Computed values

According to PBEsol, V3Mn2Co in No. 123 has a DOS near EF (about ±0.2 eV) of 0.708 states/eV per atom, a spin polarization around the Fermi energy of 48.04 %, a polycrystalline shear modulus in the Voigt-Reuss-Hill approximation of 104.8 GPa, a Hill-averaged Young's modulus of 275.9 GPa, an elastic tensor component C11 of 437.3 GPa and an elastic tensor component C12 of 154.3 GPa.

At the LDA level, CoAlGe (100) in No. 129 (11.7 Å thin film) shows a DOS near EF (about ±0.2 eV) of 0.562 states/eV per atom, a spin polarization around the Fermi energy of 2.69 % and a maximum site-projected spin moment of 0.139 μ_B.

At the MS-PBEl level, Y5Ag (110) in No. 123 (5.0 Å thin film) shows a DOS near EF (about ±0.2 eV) of 1.998 states/eV per atom.

According to r2SCAN, ZrNi2Si2 (100) in No. 129 (3.8 Å thin film) has a DOS near EF (about ±0.2 eV) of 0.584 states/eV per atom.

According to rMS-RPBEl, BaPdInGa in No. 160 has a DOS near EF (about ±0.2 eV) of 0.728 states/eV per atom and an average vF of 4.203 10⁵ m/s.

At the PBEsol level, a (110) film of MgZrAg (about 12 Å thick (on the ordered crystal's own axes), with Au for the outermost Ag) shows a DOS near EF (about ±0.2 eV) of 0.685 states/eV per atom.

At the HSE06 level, a (001)-oriented film of Ba3Pd3Cu (about 15 Å thick, orientation given in the ordered crystal's axes, with zinc in place of the outermost palladium) shows a DOS near EF (about ±0.2 eV) of 0.446 states/eV per atom.

According to r2SCAN, PuOsB4 (010) in No. 65 (4.7 Å thin film) (remark: not the ground state) has a DOS near EF (about ±0.2 eV) of 0.373 states/eV per atom, a spin polarization around the Fermi energy of 50.92 % and a maximum site-projected spin moment of 4.474 μ_B.